DFT-r2SCAN predicts that Mg2 Pd2 Zn3 [C2/m] has an interband ε2 (3 eV) of 11 and an interband ε2 (5 eV) of 5.1.